We ran HSEsol on Hf3N4 [C2/m] and found that its computed minimum direct energy gap is 1.899 eV. In the lab, Hf3N4 (cubic Th3P4 type, I-43d) shows a band gap of 1.8 eV (nearly direct; spectroscopy combined with theory, soft X-ray spectroscopy).
When a (10-10) slab of Co1 W1 [R-3m, rhombohedral] (5.4 Å thick film) is calculated with PBEsol, the total magnetic moment per atom is 0.36 μ_B/atom.